DFT results

## Cs2Pb2Cl3Br3 in P-4m2, (001) in-plane biaxial strain of +2%
optB88-vdW results
electron effective mass: 0.24 mₑ